Computed values

alpha-O6P2Zn (C2/c, #15), Cl incorporated on the O sublattice, site 8f at 0.15 0.26 0.19
functional: r2SCAN with HSE06 band edges
free-to-bound emission linewidth at 300 K (hole capture in charge state -1): 0.82 eV

4H-SZn(11-20) (P63mc, #186), terminated by SZn over SZn, from the bulk band edges
functional: HSE06
VBM depth below vacuum: 6.8 eV
measured: SZn (phase not stated): ionisation energy 7.5 eV

α-quartz O2Si, C–C defect pair (C_Si–C_Si)
functional: HSE06
remark: C_Si–C_Si(0) may not be converged
(0/+) thermodynamic transition level above the valence band edge: 2.50 eV
(0/+) thermodynamic transition level below the conduction band edge: 5.28 eV

Sr3Pd3Zn intermetallic (Cmcm, #63), (100) surface plane, terminated by Sr3Pd3Zn over Sr3Pd3Zn
functional: r2SCAN
average surface stress (f_xx + f_yy)/2 (positive in tension): 0.9 N/m

N6Zn(011) (P21/c, #14), terminated by N (out of 3 N) over N, N, 2 N (out of 3 N) and N
functional: r2SCAN+rVV10
energy of occupied surface states above the valence band maximum: 0.14 eV
average surface stress (f_xx + f_yy)/2 (positive in tension): 0.2 N/m

As4BeGe2Zn (I-42m, #121), Al incorporated on the Zn sublattice, in the growth that favours it most
functional: r2SCAN with HSE06 band edges
E_form (E_F at midgap): 0.02 eV

Ta4FeP (P4/mcc), (001) surface, ending in 4 Ta over FeP
functional: r2SCAN
workfunction: 4.4 eV

rubidium yttrium sulfide RbYS2 (R-3m, #166), Cr incorporated on the Y sublattice
functional: r2SCAN+rVV10 with HSE06 band edges
remark: further charges may be stable
(0/2+) thermodynamic transition level above the valence band edge: 0.20 eV
(0/2+) thermodynamic transition level below the conduction band edge: 3.06 eV
(-/0) thermodynamic transition level above the valence band edge: 2.60 eV
(-/0) thermodynamic transition level below the conduction band edge: 0.66 eV

silver copper aluminum selenide AgCuAl2Se4 (I-42m, #121), Ag-site vacancy, in the growth that favours it most
functional: r2SCAN with HSE06 band edges
E_form (E_F at midgap): -0.36 eV

ordered AgIn0.5Ga0.5O2(11-20) (P-3m1, #164), terminated by Ag2InGaO4 over Ag2InGaO4
functional: r2SCAN
vertical relaxation of surface silver (negative towards the centre of the slab): -0.13 Å
vertical relaxation of surface indium (negative towards the centre of the slab): 0.27 Å
vertical relaxation of surface gallium (negative towards the centre of the slab): -0.63 Å

As2Ba2Mn3O2 (I4/mmm, #139)
functional: r2SCAN
heat of formation: -1.6 eV atom⁻¹

barium telluride BaTe3 (P-421m, #113), N incorporated on the Te sublattice, site 4e at 0.2 0.7 0.5, in the growth that favours it most
functional: r2SCAN+rVV10 with HSE06 band edges
defect formation energy ΔH_D,q (q = +1, E_F = E_V): 3.67 eV
defect formation energy ΔH_D,q (q = 0, E_F = E_V): 3.88 eV
defect formation energy ΔH_D,q (q = -1, E_F = E_V): 4.53 eV

V2Rh3Ir3 intermetallic (Amm2, #38), (100) surface plane, terminated by VRhIr2 over VRh2Ir and, on the other side, terminated by VRh2Ir over VRhIr2
functional: r2SCAN
averaged surface energy E_surf: 2.67 J/m²
isotropic part of the mean tensile surface stress: 3.0 N/m

zirconium vanadium sulfide Zr3VS8 (R-3m, #166)
functional: r2SCAN+rVV10
center-to-center distance between adjacent layers in the bulk: 5.96 Å
shortest distance between atoms in adjacent layers: 3.63 Å

GeS4Sc5 (I4/m, #87)
functional: r2SCAN
mean atomic volume: 18 Å^3/atom

Ag0.75Cu1.25ZnSiS4 (Pc, #7), random substitutional alloy
functional: r2SCAN
mean separation between nearest-neighbor silver and sulfur atoms: 2.51 Å
mean separation between nearest-neighbor copper and sulfur atoms: 2.32 Å

BaSn intermetallic (Cmcm, #63), neutral Sn-site vacancy, Sn-rich
functional: r2SCAN
formation energy before relaxation: 2.11 eV

sulvanite-type Cu3S4Ta, N incorporated on the S sublattice, in the growth that favours it most
functional: r2SCAN with HSE06 band edges
remark: further charges may be stable
defect formation energy ΔH_D,q (q = -1, E_F = E_V): 3.71 eV

Sr2Mn3As2O2 (I4/mmm), (110) surface, ending in MnO2 (out of Mn2O2) over Sr2MnAs2
functional: r2SCAN
workfunction: 3.7 eV

ordered CdSiAs0.5P1.5 (C2, #5), Si-site vacancy, in the growth that favours it most
functional: r2SCAN with HSE06 band edges
remark: further charges may be stable
E_form (E_F at midgap): 2.30 eV

Bi2O9Se3 (P21/c, #14), self-trapped electron polaron
functional: r2SCAN
E_trap: 1.30 eV
energy level below the conduction band minimum: 3.30 eV
distortion energy E_dist: 2.00 eV
hopping activation energy E_a: 0.92 eV

YPdGa intermetallic (Pnma, #62), neutral Ga-site vacancy, Ga-rich
functional: r2SCAN
formation energy before relaxation: 2.19 eV
ΔM_net: 0.0 μB

stibnite S3Sb2 (Pnma, #62), S on the Sb site, site 4c at 0.03 0.25 0.17
functional: HSE06
(-/+) thermodynamic transition level above the valence band edge: 0.63 eV
(-/+) thermodynamic transition level below the conduction band edge: 1.20 eV

cobalt boride Co2B (Pnma, #62), (210) surface plane, terminated by B over Co
functional: r2SCAN
workfunction: 5.0 eV